Simulation summary

revTPSS run on Ta₃W₅ (R32, No. 155) (remark: doubtful: it includes the strain energy of another functional's geometry) finished: ΔE_mix vs. Pm3̄n W and Pm3̄n Ta = -24.32 meV/atom